DFT results

Within r2SCAN+U, PbFe4TeO9 (Pmc21) is found to have a mean atomic volume of 14 Å^3/atom.